First-principles data

* In-Zn-O in the amorphous phase (In:Zn at. ratio 5:1), H atom (neighbours Zn at 1.70 Å (which has 4 O), In at 2.41 Å (4 O); nearest O at 2.34 and 2.62 Å) at an O vacancy holding two H (charge +1; as two H on metals; the missing O was bonded to 3 In; nearest metals In at 2.1 Å, In at 2.1 Å, In at 2.2 Å, Zn at 3.3 Å and Zn at 3.4 Å): HSE06 on r²SCAN geometries (remark: a learned potential made the glass; the structure isn't a minimum in HSE06; this form is never the stable one in HSE06) isotropic ¹H hyperfine coupling 808 MHz, principal ¹H hyperfine value (smallest in size) 806 MHz, principal ¹H hyperfine value (middle in size) 807 MHz, principal ¹H hyperfine value (largest in size) 812 MHz
* Si–O bond cleavage in Si(OH)₃-OSiH₃ (a cluster model of SiO₂) by OH⁻ in aqueous solution, with 4 extra explicit water molecules and 1 M etchant, via an associative route: ωB97M-V/SMD//B3LYP-D4 (remark: this method missed its lab check) electronic energy of the reactant complex relative to the separated reactants -91.4 kJ/mol, electronic energy of the first transition state relative to the separated reactants (Si-O forms and H transfer) -39.4 kJ/mol, electronic energy of the intermediate relative to the separated reactants (adduct) -81.1 kJ/mol, electronic energy of the second transition state relative to the separated reactants (Si-O breaks) -55.6 kJ/mol, electronic energy of the product complex relative to the separated reactants -88.6 kJ/mol
* InGaZnO4 (P2/m), interstitial F next to interstitial H, with its cations ordered, net spin 1 μB at charge +1 and 0 μB at charge 0: DD-r²SCAN (remark: the same atoms are lower as another defect; such values missed their lab check) relaxation energy (charge +1, from the geometry of charge 0) 1.18 eV, Huang Rhys factor (charge +1, from the geometry of charge 0) 37, effective phonon energy (charge +1, along the +1/0 configuration coordinate) 27 meV, relaxation energy (charge 0, from the geometry of charge +1) 1.48 eV, Huang Rhys factor (charge 0, from the geometry of charge +1) 42, effective phonon energy (charge 0, along the +1/0 configuration coordinate) 32 meV
* defect complex of an oxygen vacancy and an added sulfur atom near the a-Al₂O₃/a-InGaZnO₄ heterointerface, distance from interface 1 into the amorphous Al₂O₃: 0.6 Å: HISS (remark: one site in one model; a lower structure may be missing; includes a wider rearrangement of the stack; its depth differs with its charge; not checked against measurements) binding energy (positive if bound) relative to a free S atom (Fermi level at the VBM of amorphous InGaZnO4) 5.21 eV, binding energy (positive if bound) relative to a free S atom (Fermi level at mid-gap of amorphous InGaZnO4) 1.66 eV
* Si₂₈B₆P₄O₇₅ model of BPSG with three B and two P for every 14 Si, reaction Si-O + HF → Si-F + H-O of one molecule with one Si-O bond, one scissile bond of 1.6 Å selected for a low-lying transition state, with 4 O around the target Si and 2 Si around the leaving O, whose other bond is at 138° to it: r²SCAN+rVV10 (remark: barely checked against measurements; the glass is a bond-switching model; probably about 0.2 eV too low, to judge by coupled cluster on molecules; the highest of 2 saddles) transition-state energy (relative to the free gas and the empty glass) 0.47 eV, activation barrier (from the molecule's lowest state beside the bond) 0.89 eV
* cation–anion codoped Pca2₁ HfO₂ (Sc on 6.25% of cation sites, F on 3.12% of anion sites), zero external stress, one Hf₃₀Sc₂O₆₂F₂ SQS supercell, one domain, index 1 for the long axis and 3 for the polar axis, pointing along P relative to fluorite: r²SCAN+rVV10 (remark: not checked against measurements) piezoelectric constant e33 -1.30 C/m², piezoelectric constant e31 -1.54 C/m², piezoelectric constant e32 -1.42 C/m², piezoelectric constant e15 -0.25 C/m², piezoelectric constant e24 0.57 C/m²
* α-quartz GeO2 (P3121), P on Ge's site, charge +1, atom: Ge with 4 O at 1.73 to 1.82 Å, 3.1 Å from the defect: r²SCAN ΔSCF (remark: such values missed their lab check) core-level Ge 2p binding-energy shift (relative to the perfect crystal) 1.04 eV, initial-state part of the Ge 2p shift (relative to the perfect crystal) 1.01 eV, final-state (screening) part of the Ge 2p shift (relative to the perfect crystal) 0.03 eV
* gas-phase ion-pair formation e⁻ + GeCl2(OiPr) → GeCl2⁻ + OiPr⁺ (rearranged) + e⁻: PBE0-D3(BJ)//ωB97X-D3(BJ) (remark: not checked against measurements) thermochemical threshold energy at 0 K 5.91 eV
* c-Si, substitutional In impurity complexed with an interstitial Fe atom, charge 0, spin 3/2, about C2v symmetry, nucleus: Si with 4 Si at 2.35 to 2.36 Å, 5.95 Å from the atom with the most spin, mean of 2 alike: PBEsol on HSE06 geometries net spin on the atom (in its Voronoi cell) 0.021 electrons
* gas-phase reaction TaCl4(NEt2) → TaCl4 + NEt2: PBE0-D3(BJ) (remark: not checked against measurements) bond dissociation enthalpy at 298 K 300.1 kJ/mol, reaction entropy at 298 K and 1 bar 198 J/(mol K)
* a free-standing (001) film of 6 cation layers cut from tetragonal (P42/nmc) HfO2, indexed on a 3.6 × 3.6 × 5.2 Å cell, with 2 × (O added as a peroxide) on each face per 25 Å² cell: one-shot HSE06 on r²SCAN+rVV10 orbitals and geometries (remark: not checked against measurements) energy of the crystal that it was cut from relative to the bulk monoclinic (P21/c) phase 155.5 meV per cation
* WOCl₄(a) + Si(a) → WOCl₃(a) + SiCl(a) on tetragonal WSi₂(112) (Si-terminated): r²SCAN+rVV10//rev-vdW-DF2 (remark: the same calculation in rev-vdW-DF2 missed its lab check; the saddle has no imaginary mode on a rigid slab; the barrier may be far too high, as the path may not begin at the reactant's lowest pose) activation barrier from the separately adsorbed reactants 0.48 eV
* interstitial molecular O₂ in amorphous In-Ga-Zn-O with In:Ga:Zn of 3:1:2, at a site beside a void where it rests at charge 0 as a triplet O2 molecule, with O bonded to Zn at 2.48 Å, and O bonded to In at 2.46 Å, Fermi level at the conduction band minimum, against O2 gas: DD-PBE0 (remark: a learned potential made the glass; not checked against measurements, and a related check on crystals missed; without dispersion; one site in one model) formation energy (charge 0) 1.88 eV, formation energy (charge -1) 0.71 eV, formation energy (charge -2) -0.20 eV
* two-atom system of uncharged C and Ti in free space, lowest state found, E(AB) − E(A) − E(B): scalar-relativistic PBE0 (remark: not checked against measurements) interaction energy (0.8 Å apart) 58.24 eV, interaction energy (0.9 Å apart) 31.49 eV, interaction energy (1 Å apart) 16.04 eV, interaction energy (1.1 Å apart) 7.008 eV, interaction energy (1.2 Å apart) 1.785 eV, interaction energy (1.3 Å apart) -1.217 eV
* decomposition of surface-bound CH₂C(CH₂)C(CH₂)CH₂ to CH₂C(CH)C(CH₂)CH₂* and H* on Ru/Si-terminated CsCl-type RuSi (110): RPBE//rev-vdW-DF2 (remark: not checked against measurements) reaction energy (each species adsorbed separately) 0.75 eV
* near-interfacial H_i defect in an a-HfO₂/a-Al₂O₃ stack, within amorphous Al₂O₃, 0.8 Å off interface 2, attached to 1 O in charge state q = +1, to 2 Hf in charge state q = -1: DFT-HSE06 (remark: one site in one model; not converged with the cell's size; its depth differs with its charge; this method missed its lab check; includes rebonding) mass-weighted displacement ΔQ between the charge states (+1/-1) 19.3 amu^½ Å
* V_O in a-In-Ga-Zn-O (In:Ga:Zn = 1:1:4), sample #5, 156 atoms: HISS + transition-state theory with r²SCAN prefactors (remark: a learned potential made the glass; not checked against measurements; the highest saddle's energy is only estimated; corrected for the glass's own relaxation) activation energy of the defect's diffusivity (charge +2, 100 to 400 °C) 1.46 eV, log10 of the diffusivity's Arrhenius prefactor in cm²/s (charge +2, 100 to 400 °C) -1.5
* fcc Cu(111) / bcc Mo(110) junction, intermixed interface with ~50% of atoms randomly swapped between its two planes, lowest-energy of 3 small models, bottom crystal first, 10:8 matched surface cells, up to 0.9% strain, close-packed rows mutually rotated by 6°: DFT-PBEsol (remark: the same calculation in r2SCAN missed its lab check; the mixing is imposed, and needn't be stable) work of adhesion (between the lower Cu and the upper Mo, including the energy of unmixing) 2.53 J/m²
* gas-phase ion-pair formation e⁻ + FeCp(CO) → Fe(CO)⁺ + Cp⁻ + e⁻: ωB97M-V//ωB97X-D3(BJ) (remark: not checked against measurements) thermochemical threshold energy at 0 K 8.64 eV
* adsorption of AlCl₃ on InP(100)-(2×2) with P–P dimers, each bonded to one H, molecular adsorption, coverage 0.72 nm⁻²: r²SCAN+rVV10 (remark: not checked against measurements; counts from the monomer, though the vapour can be largely dimers) adsorption energy (negative if bound) -1.83 eV
* reaction Ti(N(CH3)2)2(NH2)Cl2* → Ti(N(CH3)2)2(HCl)(NH)Cl* on N/Ti-terminated TiN(100): harmonic transition-state theory on rev-vdW-DF2 (remark: this method missed its lab check on barriers; only an estimate, as no saddle converged) log10 of the forward rate constant in s⁻¹ (200 °C) -0.5, log10 of the forward rate constant in s⁻¹ (300 °C) 2.1, log10 of the forward rate constant in s⁻¹ (400 °C) 3.9, log10 of the backward rate constant in s⁻¹ (300 °C) 12.4
* the aqueous cleavage of the Si-H bond of Si(GeH3)(SiH3)2-H (a cluster model of SiGe) by HF, 3 further explicit waters, etchant at 1 mol/L, associative path: r²SCAN-D4/SMD//B3LYP-D4 (remark: this method missed its lab check; the change with temperature is unreliable) log10 of the Eyring rate per bond in s⁻¹ (80 °C, 1 mol/L of etchant) -0.1
* gaseous AuF⁻, doublet, anion of: gold monofluoride: ωB97X-D3(BJ) Hirshfeld charge on the Au atom -0.46 e, Hirshfeld charge on the F atom -0.54 e, Hirshfeld spin population on the Au atom 0.87, Hirshfeld spin population on the F atom 0.13
* SiH₃I(ads) → SiH₂I(ads) + H(ads) on Si-terminated CoSi₂(111): harmonic transition-state theory on RPBE//rev-vdW-DF2 (remark: the saddle is mainly another motion than the bond's breaking) log10 of the backward rate constant in s⁻¹ (300 °C, per site at unit coverages) 2.3, log10 of the reaction probability per collision from the gas (300 °C) -7.9
* amorphous SiO2 with 4.1 OH per nm², etch step (*O)2SiF(OH) + HCl(g) → (*O)2SiClF + H2O(g) (HCl replacing OH), at a site where one Si atom starts bonded to F at 1.59, O at 1.59, O at 1.61, O at 1.63 Å, 1.45 nm² cell: ωB97M-V//r²SCAN+rVV10 with a CCSD(T) cluster correction (remark: not checked against measurements; one patch of a glass that a learned potential made; one site of one small amorphous model; the reference surface relaxed to a lower form; the surface is metastable, as it has a lower form) adsorption energy before reaction (negative if bound) -0.30 eV, reaction energy (from the separated reactants to the separated products) 0.33 eV, reaction energy (from the separated reactants to the adsorbed products, before desorption) -0.19 eV, desorption energy of the gaseous product 0.52 eV
* reaction SiCH3* → CH3* + Si* on Si-terminated ZrSi2(021) (axes c < a < b): r²SCAN+rVV10//rev-vdW-DF2 (remark: the same calculation in rev-vdW-DF2 missed its lab check) activation barrier from the adsorbed reactant 1.84 eV
* N₂H₄* + F* → NH₂NH* + HF* over Ir(111) at an F precoverage of 11.6 per nm², simulation cell of 1.03 nm² in the surface plane: harmonic transition-state theory on optB88-vdW//rev-vdW-DF2 (remark: the same calculation in rev-vdW-DF2 missed its lab check on clean surfaces' barriers; a lower minimum lies just before the saddle; may be too fast, as any rise to the separated fragments isn't counted) log10 of the forward rate constant in s⁻¹ (200 °C, per site at unit coverages) 6.8, log10 of the forward rate constant in s⁻¹ (300 °C, per site at unit coverages) 8.0, log10 of the forward rate constant in s⁻¹ (400 °C, per site at unit coverages) 8.8
* first transition state in the aqueous cleavage of the In-N bond of [In(OH)3-NH2]⁻ (a cluster model of InN in an alkali) by HCl, 3 further explicit waters, etchant at 1 mol/L, its parts already together, a path on which the metal first binds the new group; at this point: In-Cl forms: ωB97M-V/SMD//B3LYP-D4 In-N Wiberg bond order (bond to the leaving group) 0.39, intrinsic atomic orbital charge on the central In 1.54 e, intrinsic atomic orbital charge on the leaving N -0.81 e, In-Cl Wiberg bond order (forming bond) 0.19
* amorphous MoO₃ with an OH density of 4.1 nm⁻², as a model of native Mo oxide, reaction [C4H9O3P]H* + MoO2Cl2 → [C4H9O3P]MoO2Cl* + HCl at a full inhibitor layer of butylphosphonic acid (bound by BuPO3H2 + OH* → PC4H10O3* + H2O; 3.4 per nm²), less one molecule per cell,, at a gas pressure of 10 Pa, in a 1.46 nm² simulation cell: transition-state theory on ωB97M-V//r²SCAN+rVV10 (remark: not checked against measurements; a structure isn't fully relaxed; from a constrained structure, not a true saddle; one patch of a glass that a learned potential made; the reference layer relaxed to a lower form; with estimated vibrations) log10 of the rate constant of the reaction from the adsorbed state in s⁻¹ (400 °C) 8.2
* amorphous In-Ga-Zn oxide (In:Ga:Zn = 2:1:1), O atom (bonded to 1 In, 1 Ga and 2 Zn; 3.46 Å from the defect) at interstitial H (charge +1; as a hydroxyl; nearest metals Zn at 2.5 Å, Ga at 2.5 Å, In at 2.6 Å, Ga at 2.7 Å and In at 2.8 Å): LAK on r²SCAN geometries (remark: such values missed their lab check; a learned potential made the glass) quadrupole coupling C_Q of ¹⁷O 2.94 MHz
* N on S's site beside N on S's site in the same plane in free-standing monolayer 2H-MoS2: rev-vdW-DF2 (remark: such values missed their lab check) transition level above valence band (+1/0) -0.24 eV, transition level below conduction band (+1/0) 1.96 eV, transition level relative to the vacuum level (+1/0) -6.40 eV, transition level above valence band (0/-1) 1.02 eV, transition level below conduction band (0/-1) 0.71 eV, transition level relative to the vacuum level (0/-1) -5.14 eV
* gaseous Fe(NO)⁺, triplet, cation of: nitrosyliron: PBE0-D3(BJ)//ωB97X-D3(BJ) electronic energy of the quintet relative to the triplet 0.64 eV